Computed values

Task: estimate the HSE06 result for F_{Se} in rock-salt PbSe.
Answer: distance from the F atom to its nearest neighbour, Pb (charge +1) 2.52 Å and displacement of the F atom from the lattice site (charge +1) 0.79 Å